Within PBE0@PBE, zinc-blende gallium arsenide (F-43m) is found to have a calculated energy gap of 1.48 eV. As measured, it has a band gap of 1.4 eV (cubic, 298 K).